formula  symmetry  case  functional  result
rhombohedral Zn16Sn15TeO48  R3, #146  -  r2SCANh  formation energy per atom -1.7 eV atom⁻¹
orthorhombic Zn4Be2As3N9  Cmc2_1, #36  -  HSE06  magnetic moment 0.0 μB/atom
rhombohedral Co2CuBeSi4  R-3m, #166  -  r2SCAN  shear modulus μ 78 GPa; Young modulus 201 GPa
triclinic CsTh2I5  P-1, #2  -  r2SCAN+rVV10  weighted surface energy γ̄ (Wulff shape) 0.22 J m⁻²; relative area of the most exposed facet family in the Wulff construction 61 %; Wulff shape flatness 3.15; elongation of the Wulff shape 1.16; ECS sphericity 0.71; formation energy at a particle size of 5 nm -1.244 eV atom⁻¹
Mg6Nb5O17(PO4)  Pc  -  r2SCANh  mass density 3.80 g/cm³; energy above the convex hull of competing phases 69 meV/atom
tetragonal YNi6Si6  P-4b2, #117  -  r2SCAN  energy above the convex hull of competing phases -33 meV/atom; total density of states (TDOS) at E_F 0.27 per eV per atom
monoclinic Cs6PtGa4S10  C2/m, #12  -  r2SCAN  formation energy per atom -1.2 eV atom⁻¹
trigonal In5Zr5Nb4N6  P3m1, #156  -  r2SCAN  formation energy per atom -1.1 eV atom⁻¹
(010)-oriented monoclinic ordered Hf0.5Ti0.5O2 surface  P2/c, #13  -  r2SCAN+U  surface energy 1.4 J m⁻²
Rh2InGa  P4/mmm  (103) surface  r2SCAN  surface energy 1.4 J m⁻²
Zn8Be24PdTe31  R3m  -  r2SCAN  volume 24 Å³ per atom
tetragonal Pb3O2(OH)2·H2O  P4_2/nmc, #137  -  vdW-DF-cx  calculated E_g 3.1 eV